low-density non-crystalline InGaZnO4 (mass density 4.75 g/cm³), Ga atom (bonded to 5 O; 3.51 Å from the defect) at an O vacancy (charge 0; the missing O was bonded to 1 In, 1 Ga and 2 Zn; nearest metals Zn at 2.1 Å, Ga at 2.2 Å, In at 2.3 Å, Zn at 2.4 Å and Zn at 3.0 Å) by HSE06 on r2SCAN geometries (remark: such values missed their lab check; a learned potential made the glass) → NQCC C_Q for Ga-71 17.2 MHz